Relaxed structures from a DFT study of the etch step CHF3(g) → CF (on 3 Ta) + F (on 1 Ta) + F (on 3 Ta) + H (on 1 Ta), where that H hasn't left its own atom, but only leans on the surface (CHF3 breaking its C-F bond) on bare θ-TaN(0001), ending in Ta

They can include metastable forms and reference structures, such as a clean host or a free molecule. Learned potentials proposed many of the starting structures, and made any amorphous part.

A slab (CF3HN36Ta48), relaxed in r2SCAN+rVV10 with the first 36 atoms held:
89
Lattice="10.1499 0 0 -5.0749 8.79 0 0 0 25" pbc="T T F"
Ta 0 0 6
Ta 5.075 0 6
Ta 2.537 1.465 6
Ta 7.612 1.465 6
Ta 0 2.93 6
Ta 5.075 2.93 6
Ta -2.537 4.395 6
Ta 2.537 4.395 6
Ta 0 5.86 6
Ta 5.075 5.86 6
Ta -2.537 7.325 6
Ta 2.537 7.325 6
N 3.383 0 7.44
N 8.458 0 7.44
N 0.846 1.465 7.44
N 5.921 1.465 7.44
N -1.692 2.93 7.44
N 3.383 2.93 7.44
N 0.846 4.395 7.44
N 5.921 4.395 7.44
N -1.692 5.86 7.44
N 3.383 5.86 7.44
N -4.229 7.325 7.44
N 0.846 7.325 7.44
Ta 0 0 8.88
Ta 5.075 0 8.88
Ta 2.537 1.465 8.88
Ta 7.612 1.465 8.88
Ta 0 2.93 8.88
Ta 5.075 2.93 8.88
Ta -2.537 4.395 8.88
Ta 2.537 4.395 8.88
Ta 0 5.86 8.88
Ta 5.075 5.86 8.88
Ta -2.537 7.325 8.88
Ta 2.537 7.325 8.88
N 3.383 0 10.322
N 8.458 0 10.323
N 0.846 1.465 10.322
N 5.921 1.465 10.322
N -1.692 2.93 10.323
N 3.383 2.93 10.322
N 0.846 4.395 10.323
N 5.921 4.395 10.323
N -1.692 5.86 10.323
N 3.383 5.86 10.322
N -4.229 7.325 10.322
N 0.846 7.325 10.322
Ta 0 0 11.769
Ta 5.075 0 11.769
Ta 2.537 1.465 11.769
Ta 7.612 1.465 11.77
Ta 0 2.93 11.77
Ta 5.075 2.93 11.769
Ta -2.538 4.395 11.77
Ta 2.538 4.395 11.769
Ta 0 5.86 11.769
Ta 5.075 5.86 11.769
Ta -2.538 7.325 11.769
Ta 2.537 7.325 11.769
N 3.383 0 13.178
N 8.458 0 13.179
N 0.846 1.466 13.178
N 5.921 1.465 13.178
N -1.692 2.93 13.179
N 3.383 2.93 13.177
N 0.846 4.394 13.178
N 5.921 4.395 13.179
N -1.692 5.859 13.179
N 3.383 5.86 13.178
N -4.23 7.325 13.178
N 0.846 7.325 13.177
Ta 5.074 0 14.646
Ta 2.537 1.464 14.645
Ta 7.612 1.464 14.648
Ta 0.001 2.93 14.648
Ta 5.072 2.93 14.644
Ta -2.538 4.396 14.648
Ta 2.537 4.396 14.645
Ta 0.001 5.862 14.645
Ta 5.074 5.86 14.645
Ta -2.536 7.325 14.645
Ta 2.538 7.325 14.645
Ta -5.074 8.788 14.645
F 7.817 4.036 18.041
F 7.817 1.862 18.065
F -0.45 2.949 18.067
C 8.441 2.954 18.525
H 8.433 2.966 19.616

A slab (CF3HN36Ta48), relaxed in r2SCAN+rVV10 with the first 36 atoms held:
89
Lattice="10.1499 0 0 -5.0749 8.79 0 0 0 25" pbc="T T F"
Ta 0 0 6
Ta 5.075 0 6
Ta 2.537 1.465 6
Ta 7.612 1.465 6
Ta 0 2.93 6
Ta 5.075 2.93 6
Ta -2.537 4.395 6
Ta 2.537 4.395 6
Ta 0 5.86 6
Ta 5.075 5.86 6
Ta -2.537 7.325 6
Ta 2.537 7.325 6
N 3.383 0 7.44
N 8.458 0 7.44
N 0.846 1.465 7.44
N 5.921 1.465 7.44
N -1.692 2.93 7.44
N 3.383 2.93 7.44
N 0.846 4.395 7.44
N 5.921 4.395 7.44
N -1.692 5.86 7.44
N 3.383 5.86 7.44
N -4.229 7.325 7.44
N 0.846 7.325 7.44
Ta 0 0 8.88
Ta 5.075 0 8.88
Ta 2.537 1.465 8.88
Ta 7.612 1.465 8.88
Ta 0 2.93 8.88
Ta 5.075 2.93 8.88
Ta -2.537 4.395 8.88
Ta 2.537 4.395 8.88
Ta 0 5.86 8.88
Ta 5.075 5.86 8.88
Ta -2.537 7.325 8.88
Ta 2.537 7.325 8.88
N 3.383 0 10.322
N 8.459 0 10.322
N 0.845 1.465 10.323
N 5.921 1.465 10.322
N -1.691 2.93 10.323
N 3.383 2.93 10.322
N 0.846 4.394 10.322
N 5.921 4.395 10.323
N -1.692 5.859 10.323
N 3.383 5.86 10.322
N -4.229 7.325 10.322
N 0.846 7.326 10.322
Ta 0 0 11.77
Ta 5.075 0 11.769
Ta 2.537 1.465 11.77
Ta 7.613 1.465 11.769
Ta 0 2.93 11.771
Ta 5.075 2.93 11.77
Ta -2.538 4.395 11.771
Ta 2.538 4.395 11.769
Ta 0 5.86 11.767
Ta 5.075 5.86 11.77
Ta -2.538 7.325 11.769
Ta 2.538 7.325 11.769
N 3.383 0 13.178
N 8.458 0 13.177
N 0.845 1.466 13.181
N 5.92 1.465 13.177
N -1.692 2.931 13.181
N 3.383 2.929 13.177
N 0.846 4.393 13.178
N 5.922 4.395 13.18
N -1.694 5.859 13.179
N 3.383 5.86 13.178
N -4.229 7.325 13.178
N 0.847 7.326 13.174
Ta 5.074 0 14.646
Ta 2.537 1.463 14.646
Ta 7.611 1.463 14.641
Ta 5.071 2.93 14.646
Ta 2.536 4.399 14.644
Ta 0.004 5.867 14.633
Ta 5.073 5.859 14.646
Ta -2.533 7.326 14.644
Ta 2.537 7.324 14.646
Ta -5.074 8.786 14.646
Ta 0 2.929 14.658
Ta -2.538 4.395 14.657
F -0.336 3.079 17.753
F -2.225 4.164 17.759
H -0.442 5.081 17.882
C -0.959 4.18 18.219
F -0.999 4.103 19.546

A slab (CF3HN36Ta48), relaxed in r2SCAN+rVV10 with the first 36 atoms held:
89
Lattice="10.1499 0 0 -5.0749 8.79 0 0 0 25" pbc="T T F"
Ta 0 0 6
Ta 5.075 0 6
Ta 2.537 1.465 6
Ta 7.612 1.465 6
Ta 0 2.93 6
Ta 5.075 2.93 6
Ta -2.537 4.395 6
Ta 2.537 4.395 6
Ta 0 5.86 6
Ta 5.075 5.86 6
Ta -2.537 7.325 6
Ta 2.537 7.325 6
N 3.383 0 7.44
N 8.458 0 7.44
N 0.846 1.465 7.44
N 5.921 1.465 7.44
N -1.692 2.93 7.44
N 3.383 2.93 7.44
N 0.846 4.395 7.44
N 5.921 4.395 7.44
N -1.692 5.86 7.44
N 3.383 5.86 7.44
N -4.229 7.325 7.44
N 0.846 7.325 7.44
Ta 0 0 8.88
Ta 5.075 0 8.88
Ta 2.537 1.465 8.88
Ta 7.612 1.465 8.88
Ta 0 2.93 8.88
Ta 5.075 2.93 8.88
Ta -2.537 4.395 8.88
Ta 2.537 4.395 8.88
Ta 0 5.86 8.88
Ta 5.075 5.86 8.88
Ta -2.537 7.325 8.88
Ta 2.537 7.325 8.88
N 3.383 0 10.323
N 8.458 0 10.322
N 0.846 1.465 10.322
N 5.921 1.465 10.322
N -1.693 2.932 10.324
N 3.383 2.93 10.322
N 0.846 4.395 10.322
N 5.922 4.395 10.324
N -1.693 5.858 10.324
N 3.383 5.86 10.322
N -4.229 7.325 10.322
N 0.846 7.325 10.322
Ta 0 0 11.768
Ta 5.075 0 11.768
Ta 2.538 1.465 11.767
Ta 7.612 1.466 11.769
Ta -0.001 2.931 11.768
Ta 5.076 2.93 11.77
Ta -2.538 4.395 11.777
Ta 2.538 4.395 11.768
Ta -0.001 5.859 11.769
Ta 5.076 5.86 11.77
Ta -2.538 7.323 11.77
Ta 2.538 7.325 11.768
N 8.458 0.001 13.175
N 0.846 1.464 13.173
N 5.92 1.464 13.177
N -1.696 2.935 13.186
N 3.384 2.93 13.175
N 0.847 4.396 13.175
N 5.924 4.395 13.187
N -1.694 5.854 13.187
N 3.384 5.86 13.175
N -4.23 7.325 13.178
N 0.846 7.325 13.175
N -1.692 8.788 13.175
Ta -0.001 0.002 14.645
Ta 2.537 1.465 14.644
Ta 7.62 1.455 14.638
Ta 0.007 2.92 14.631
Ta 5.061 2.929 14.641
Ta 2.536 4.394 14.646
Ta 0.006 5.868 14.641
Ta 5.06 5.862 14.642
Ta -2.531 7.336 14.642
Ta 2.537 7.326 14.644
Ta 0.002 8.789 14.646
Ta -2.535 4.396 14.699
F 7.477 4.419 17.172
H -1.003 3.38 17.633
C -1.692 4.087 18.098
F -1.095 5.215 18.451
F 7.827 3.571 19.14
